r2SCAN meta-GGA predicts that Ba2IrPdGa6 intermetallic in #166 has a magnitude of the Ir quadrupole coupling constant of 98.5 MHz and a max. NQR freq. (Ir) of 49.2 MHz.
r2SCAN+SOC predicts that thallium gadolinium selenide (TlGdSe2) in #166 has a mL(Gd) with the spin axis along [0.20 0.40 1] of 0.021 Bohr magnetons and an orbital moment μL of Gd for spins parallel to the a axis of 0.019 Bohr magnetons.
r2SCAN with HSE06 band edges predicts that Mn on Ga's site in Ga5P3Se3 in Pmm2 (site 2g at 0 0.34 0.01, in the growth that favours it most) has a formation energy ΔEf with the Fermi level at the center of the bandgap of 0.43 eV.
HSE06+SOC predicts that electrons in Sr5Ta4O15 in P-3c1 has a maximum power factor divided by relaxation time at 300 K of 7.6 ×10¹⁰ W/(m K² s), a maximum power factor divided by relaxation time at 600 K of 21 ×10¹⁰ W/(m K² s) and a maximum power factor divided by relaxation time at 900 K of 34 ×10¹⁰ W/(m K² s).
r2SCAN+SOC predicts that conduction-band electrons in MgSb2Te4 in #166 (remark: The undoped crystal's own electrons and holes change the coefficient by 10 μV/K or more up to 10¹⁸ per cm³ at 600 K and up to 10¹⁹ at 900 K, and the second set's often at heavier doping and lower temperature too. Those values hang on the gap, and on giving electrons and holes the same relaxation time. r2SCAN usually makes a gap too narrow. HSE06 gives these bands a gap of 0.48 eV) has a maximum power factor divided by relaxation time at 900 K of 99 ×10¹⁰ W/(m K² s).
BEEF-vdW predicts that Rb in Im-3m (remark: from a calculation that gave no moduli) has a single-crystal elastic constant C11 of 3.2 GPa, a single-crystal elastic constant C12 of 2.7 GPa, a single-crystal elastic constant C13 of 2.7 GPa, a single-crystal elastic constant C33 of 3.2 GPa, a single-crystal elastic constant C44 of 1.9 GPa and a single-crystal elastic constant C66 of 1.9 GPa. In the lab, Rb (Im-3m) shows a C11 of 2.96 GPa (bcc), a C12 of 2.5 GPa (cubic, single crystal, 170 K) and a C44 of 1.71 GPa (cubic, single crystal, 170 K).
r2SCAN meta-GGA predicts that Ba6RhP in R-3 has a net magnetization of 0.00 μ_B/atom.
r2SCAN+rVV10 gives lanthanum iridium selenide (La6IrSe5) in #12 an EFG tensor eigenvalue Vzz for Ir of -6.16 ×10²¹ V/m², an asymmetry parameter of the electric field gradient at Ir of 0.45, a magnitude of the Ir quadrupole coupling constant of 122 MHz and a max. NQR freq. (Ir) of 62.8 MHz.
r2SCAN meta-GGA predicts that Sr2Au intermetallic in #62 has an EFG tensor eigenvalue Vzz for Au of -6.34 ×10²¹ V/m², an asymmetry parameter of the electric field gradient at Au of 0.95, a magnitude of the Au quadrupole coupling constant of 83.9 MHz and a max. NQR freq. (Au) of 47.9 MHz.
r2SCAN meta-GGA predicts that SrPt6Ga12 intermetallic in #166 has an EFG tensor eigenvalue Vzz for Pt of -4.53 ×10²¹ V/m² and an asymmetry parameter of the electric field gradient at Pt of 0.25.
r2SCAN with HSE06 band edges gives Ba on the Y site (Ba_Y) in Y4BaSi5O17 in #11 (Wyckoff position 4f (0.35, 0.66, 0.02), growth conditions most favorable for the defect) (remark: further charges may be stable) a formation energy ΔEf with the Fermi level at the center of the bandgap of 0.84 eV.
r2SCAN meta-GGA predicts that Au-197 Moessbauer spectrometry of Ca3Au intermetallic in #11 has a gold quadrupole splitting Δ of -1.20 mm/s, an EFG tensor eigenvalue Vzz for Au of -10.2 ×10²¹ V/m² and an asymmetry parameter of the electric field gradient at Au of 0.81.
r2SCAN+SOC predicts that Fe4RhAl5 intermetallic in #47 has an E_MCA of 0.16 meV per magnetic atom.
HSE06+SOC predicts that valence-band holes in HfFeIrAl intermetallic in #216 has a Seebeck coefficient S at T = 300 K and doping concentration 1e+18 cm⁻³ of 442 μV/K, a Seebeck coefficient S at T = 300 K and doping concentration 1e+19 cm⁻³ of 248 μV/K, a Seebeck coefficient S at T = 300 K and doping concentration 1e+20 cm⁻³ of 90 μV/K and a Seebeck coefficient S at T = 300 K and doping concentration 1e+21 cm⁻³ of 31 μV/K.
r2SCAN+rVV10 and r2SCAN gives HgC4N2H4Cl2 in #12 a polaron mass for holes of 5.1 m0.
GW (G₀W₀@HSE06) gives AgCuGeSe3 in Cc a calculated VBM–CBM gap of 0.52 eV.